{"compound": "gas-phase elimination of an atomic chlorine anion from IrClBr⁻ to leave IrBr", "method": "ωB97M-V//ωB97X-D3(BJ)", "remark": "not checked against measurements", "dissociation energy at 0 K [eV]": 3.40}
{"compound": "gas-phase dissociation TeH(vinyl)⁺ → TeH⁺ + C2H3", "method": "ωB97M-V//ωB97X-D3(BJ)", "remark": "not checked against measurements", "dissociation energy at 0 K [eV]": 3.44}
{"compound": "cleavage of free RhCl2(NH2)⁺ into RhCl2 and NH2 with the charge remaining on RhCl2", "method": "ωB97M-V//ωB97X-D3(BJ)", "remark": "not checked against measurements; a ground state's spin is unsure", "dissociation energy at 0 K [eV]": 3.02}
{"compound": "fragmentation of gaseous SbCl2(SH)⁺ to SbCl(SH)⁺ and a neutral Cl atom", "method": "ωB97M-V//ωB97X-D3(BJ)", "remark": "not checked against measurements", "dissociation energy at 0 K [eV]": 1.51}
{"compound": "fragmentation of gaseous HfF(NH2)⁺ to Hf(NH2)⁺ and a neutral F atom", "method": "ωB97M-V//ωB97X-D3(BJ)", "remark": "not checked against measurements; spin-contaminated", "dissociation energy at 0 K [eV]": 6.09}
{"compound": "gas-phase dissociation SnH3(OiPr)⁺ → SnH3 + OiPr⁺ (rearranged)", "method": "ωB97M-V//ωB97X-D3(BJ)", "remark": "not checked against measurements", "dissociation energy at 0 K [eV]": -0.01}
{"compound": "gas-phase dissociation SiCl3(acac)⁻ → SiCl2(acac) + Cl⁻", "system": "acac: acetylacetonato", "method": "ωB97M-V//ωB97X-D3(BJ)", "remark": "not checked against measurements", "dissociation energy at 0 K [eV]": 0.93}
{"compound": "the gas-phase dissociation MoCl3I⁻ → MoCl2I + Cl⁻", "method": "ωB97M-V//ωB97X-D3(BJ)", "remark": "not checked against measurements", "dissociation energy at 0 K [eV]": 2.79}
{"compound": "the gas-phase dissociation GaCl(NMe2)2⁺ → GaCl(NMe2) + NMe2⁺", "method": "ωB97M-V//ωB97X-D3(BJ)", "remark": "not checked against measurements; a ground state's spin is unsure; the ion is taken intact, though it has a lower isomer", "dissociation energy at 0 K [eV]": 4.11}
{"compound": "gas-phase dissociation RuMeF2⁺ → RuF2⁺ + CH3", "method": "ωB97M-V//ωB97X-D3(BJ)", "remark": "not checked against measurements; a ground state's spin is unsure", "dissociation energy at 0 K [eV]": 2.51}
{"compound": "the gas-phase dissociation TaMe5⁺ (rearranged) → TaMe4⁺ + CH3", "method": "ωB97M-V//ωB97X-D3(BJ)", "remark": "not checked against measurements", "dissociation energy at 0 K [eV]": 0.42}
{"compound": "the gas-phase dissociation GeMe2(SiH3)⁻ → GeMe2⁻ + SiH3", "method": "ωB97M-V//ωB97X-D3(BJ)", "remark": "not checked against measurements", "dissociation energy at 0 K [eV]": 3.05}